1. Zr3P (P42/n): r²SCAN volume 19.7 Å³ per atom
2. CaNi2Ge2 (I4/mmm), (105) surface, no spin: r²SCAN surface energy 1.16 J/m²
3. LaZnGeH (P3m1): r2SCAN+rVV10 bulk modulus 82 GPa
4. Mg₃HfIr₄ (P4/mmm, No. 123): Eliashberg theory (on r2SCAN's linear response, with PBEsol's spin-orbit correction) Sommerfeld coefficient γ in r2SCAN, with any correction for spin-orbit coupling 7.53 mJ/(mol K²), superconducting temperature by anisotropic Eliashberg theory in r2SCAN, with any correction for spin-orbit coupling 0.0 K, electron-phonon coupling λ 0.17, superconducting temperature by isotropic Eliashberg theory in r2SCAN, with any correction for spin-orbit coupling 0.0 K, product of λ and the phonons' mean square energy in r2SCAN, with any correction for spin-orbit coupling 52 meV², logarithmic mean energy of the phonons that couple 13.4 meV